With r2SCAN shifted to the HSE06 gap, we obtain for α-LiUO2(PO4) (P-1) a n(0) of 1.77, an electronic dielectric constant of 3.15, a refractive index at a wavelength of 589 nm of 1.81, a birefringence Δn at long wavelengths of 0.081, a Δn(589 nm) of 0.076 and a ν<sub>d</sub> of 35.
With r2SCAN+rVV10 shifted to the HSE06 gap, we obtain for Cd<sub>3</sub>SnCl<sub>8</sub> (No. 166) a n(0) of 1.93, an electronic dielectric constant of 3.73, a refractive index at a wavelength of 589 nm of 1.98, a birefringence Δn at long wavelengths of 0.065, a Δn(589 nm) of 0.070 and a ν<sub>d</sub> of 25.
Calculations on nitryl fluoride (No. 14) with r2SCAN+rVV10 shifted to the HSE06 gap yield a n(0) of 1.57, an electronic dielectric constant of 2.46, a refractive index at a wavelength of 589 nm of 1.59, a birefringence Δn at long wavelengths of 0.224, a Δn(589 nm) of 0.236 and a ν<sub>d</sub> of 43.
Calculations on Ra<sub>2</sub>UO<sub>3</sub>N (No. 71) with r2SCAN shifted to the HSE06 gap yield a n(0) of 2.10, an electronic dielectric constant of 4.42, a refractive index at a wavelength of 589 nm of 2.15, a birefringence Δn at long wavelengths of 0.194, a Δn(589 nm) of 0.220 and a ν<sub>d</sub> of 29.
With r2SCAN+rVV10 shifted to the HSE06 gap, we obtain for Ba<sub>3</sub>B<sub>2</sub>S<sub>6</sub> (No. 12) a n(0) of 2.15, an electronic dielectric constant of 4.62, a refractive index at a wavelength of 589 nm of 2.24, a birefringence Δn at long wavelengths of 0.247, a Δn(589 nm) of 0.287 and a ν<sub>d</sub> of 16.
Calculations on Na3Mg2NpS6 (C2/m) with r2SCAN shifted to the HSE06 gap yield a n(0) of 2.29, an electronic dielectric constant of 5.22, a refractive index at a wavelength of 589 nm of 2.48, a birefringence Δn at long wavelengths of 0.164, a Δn(589 nm) of 0.253 and a direct-transition absorption onset at α = 1 × 10⁴ cm⁻¹ of 2.46 eV.
With r2SCAN+rVV10 shifted to the HSE06 gap, we obtain for FrKTe<sub>5</sub> (No. 8) a n(0) of 3.32, an electronic dielectric constant of 11.1, a refractive index at a wavelength of 589 nm of 3.99, a birefringence Δn at long wavelengths of 0.611, a Δn(589 nm) of 2.784 and a direct-transition absorption onset at α = 1 × 10⁴ cm⁻¹ of 1.28 eV.
Calculations on Tl2FeCl3F (Immm) with r2SCAN+U+rVV10 shifted to the HSE06 gap yield a n(0) of 2.06, an electronic dielectric constant of 4.26, a refractive index at a wavelength of 589 nm of 2.14, a birefringence Δn at long wavelengths of 0.041, a Δn(589 nm) of 0.037 and a direct-transition absorption onset at α = 1 × 10⁴ cm⁻¹ of 3.47 eV.
Calculations on TiBr<sub>2</sub>F (No. 71) with r2SCAN+U+rVV10 shifted to the HSE06 gap yield a n(0) of 1.96, an electronic dielectric constant of 3.85, a refractive index at a wavelength of 589 nm of 2.04, a birefringence Δn at long wavelengths of 0.326, a Δn(589 nm) of 0.383 and a direct-transition absorption onset at α = 1 × 10⁴ cm⁻¹ of 3.48 eV.
With r2SCAN+U+rVV10 shifted to the HSE06 gap, we obtain for K<sub>5</sub>TiCl<sub>8</sub> (No. 65) a n(0) of 1.55, an electronic dielectric constant of 2.42, a refractive index at a wavelength of 589 nm of 1.58, a birefringence Δn at long wavelengths of 0.022, a Δn(589 nm) of 0.026 and a ν<sub>d</sub> of 36.
Calculations on Cs2SeI4 (I4/mmm) with r2SCAN+rVV10 shifted to the HSE06 gap yield a n(0) of 2.13, an electronic dielectric constant of 4.53, a refractive index at a wavelength of 589 nm of 2.35, a birefringence Δn at long wavelengths of 0.598, a Δn(589 nm) of 0.853 and a direct-transition absorption onset at α = 1 × 10⁴ cm⁻¹ of 2.94 eV.
With r2SCAN shifted to the HSE06 gap, we obtain for CsBr<sub>2</sub>F<sub>7</sub> (No. 14) a n(0) of 1.65, an electronic dielectric constant of 2.74, a refractive index at a wavelength of 589 nm of 1.68, a birefringence Δn at long wavelengths of 0.080, a Δn(589 nm) of 0.090 and a ν<sub>d</sub> of 32.
Calculations on CsHg<sub>2</sub>Br (No. 11) with r2SCAN+rVV10 shifted to the HSE06 gap yield a n(0) of 2.49, an electronic dielectric constant of 6.22, a refractive index at a wavelength of 589 nm of 3.42, a birefringence Δn at long wavelengths of 0.510, a Δn(589 nm) of 1.811 and a direct-transition absorption onset at α = 1 × 10⁴ cm⁻¹ of 2.17 eV.
With r2SCAN shifted to the HSE06 gap, we obtain for Na<sub>2</sub>BaSr<sub>2</sub>Sn<sub>2</sub> (No. 166) a n(0) of 3.64, an electronic dielectric constant of 13.2, a refractive index at a wavelength of 589 nm of 3.41, a birefringence Δn at long wavelengths of 0.085, a Δn(589 nm) of 1.067 and a direct-transition absorption onset at α = 1 × 10⁴ cm⁻¹ of 1.04 eV.
With r2SCAN+U+rVV10 shifted to the HSE06 gap, we obtain for RbTl<sub>2</sub>CrCl<sub>6</sub> (No. 14) a n(0) of 1.91, an electronic dielectric constant of 3.64, a refractive index at a wavelength of 589 nm of 1.97, a birefringence Δn at long wavelengths of 0.021, a Δn(589 nm) of 0.029 and a ν<sub>d</sub> of 21.
With r2SCAN+U shifted to the HSE06 gap, we obtain for KMn(HSO<sub>4</sub>)(SO<sub>4</sub>)·2H<sub>2</sub>O (No. 1) a n(0) of 1.54, an electronic dielectric constant of 2.38, a refractive index at a wavelength of 589 nm of 1.55, a birefringence Δn at long wavelengths of 0.027, a Δn(589 nm) of 0.027 and a ν<sub>d</sub> of 79.
Calculations on Y<sub>2</sub>CoMnO<sub>6</sub> (No. 14) with r2SCAN+U shifted to the HSE06 gap yield a n(0) of 2.33, an electronic dielectric constant of 5.41, a refractive index at a wavelength of 589 nm of 2.50, a birefringence Δn at long wavelengths of 0.052, a Δn(589 nm) of 0.070 and a ν<sub>d</sub> of 7.8.
Calculations on Cs<sub>2</sub>BaPuO<sub>6</sub> (No. 225) with r2SCAN shifted to the HSE06 gap yield a n(0) of 2.01, an electronic dielectric constant of 4.05, a refractive index at a wavelength of 589 nm of 2.10, a direct-transition absorption onset at α = 1 × 10⁴ cm⁻¹ of 2.85 eV, a calculated energy difference ΔE (absorption onset minus band gap) of 0.44 eV and a direct-transition absorption onset at α = 10 × 10⁴ cm⁻¹ of 3.73 eV.
Calculations on natisite-type Li<sub>2</sub>TiGeO<sub>5</sub> with r2SCAN shifted to the HSE06 gap yield a n(0) of 1.83, an electronic dielectric constant of 3.35, a refractive index at a wavelength of 589 nm of 1.86, a birefringence Δn at long wavelengths of 0.081, a Δn(589 nm) of 0.084 and a ν<sub>d</sub> of 42.
Calculations on Sr<sub>6</sub>(BP<sub>4</sub>O<sub>16</sub>)(PO<sub>4</sub>) (No. 120) with r2SCAN shifted to the HSE06 gap yield a n(0) of 1.61, an electronic dielectric constant of 2.58, a refractive index at a wavelength of 589 nm of 1.62, a birefringence Δn at long wavelengths of 0.001, a Δn(589 nm) of 0.001 and a ν<sub>d</sub> of 78.
Calculations on delta-uranyl oxide with r2SCAN shifted to the HSE06 gap yield a n(0) of 2.19, an electronic dielectric constant of 4.79, a refractive index at a wavelength of 589 nm of 2.29, a ν<sub>d</sub> of 16, a direct-transition absorption onset at α = 1 × 10⁴ cm⁻¹ of 3.99 eV and a calculated energy difference ΔE (absorption onset minus band gap) of 0.75 eV.
With r2SCAN shifted to the HSE06 gap, we obtain for BaTiV<sub>2</sub>O<sub>8</sub> (No. 164) a n(0) of 2.04, an electronic dielectric constant of 4.17, a refractive index at a wavelength of 589 nm of 2.12, a birefringence Δn at long wavelengths of 0.042, a Δn(589 nm) of 0.036 and a ν<sub>d</sub> of 19.
With r2SCAN+rVV10 shifted to the HSE06 gap, we obtain for SnNTe (P21/c) a n(0) of 4.55, an electronic dielectric constant of 20.7, a birefringence Δn at long wavelengths of 2.585, a Δn(589 nm) of 1.083, a direct-transition absorption onset at α = 1 × 10⁴ cm⁻¹ of 0.93 eV and a calculated energy difference ΔE (absorption onset minus band gap) of 0.01 eV.
With r2SCAN+rVV10 shifted to the HSE06 gap, we obtain for Pb<sub>2</sub>O(OH)I (No. 12) a n(0) of 2.15, an electronic dielectric constant of 4.60, a refractive index at a wavelength of 589 nm of 2.26, a birefringence Δn at long wavelengths of 0.261, a Δn(589 nm) of 0.327 and a ν<sub>d</sub> of 13.